Calculated properties

Calculations on In-Hf-Zn-O in the amorphous phase, cation composition In:Hf:Zn = 3:1:2 with HSE (remark: a learned potential made the glass; not checked against measurements) yield a mean effective mass of electrons of 0.288 mₑ.

Calculations on amorphous InGaZnO4 of low density (4.75 g/cm³) with TASK (remark: a learned potential made the glass; not checked against measurements) yield a mean effective mass of electrons of 0.372 mₑ.

Calculations on amorphous In-Ga-Zn oxide (In:Ga:Zn = 2:1:2) with TASK (remark: a learned potential made the glass; not checked against measurements) yield a mean effective mass of electrons of 0.275 mₑ.